Cs9InO4 (space group I4/mcm) by r2SCAN+rVV10 => net magnetization 0.00 μB per atom
orthorhombic Ca4PtGa3 (space group Pmm2) by r2SCAN => platinum electric field gradient (Vzz) -21.2 ×10²¹ V/m², electric field gradient asymmetry η at the platinum nucleus 0.86